Calculated properties

Task: estimate the rev-vdW-DF2 result for H2 adsorbed on Mo(321) precovered with 1.8 C6H6 per nm² (1.67 nm² cell) (remark: it may split as it lands).
Answer: shortest bond from adsorbate H to surface Mo 1.89 Å and H-H bond length within the adsorbate 0.89 Å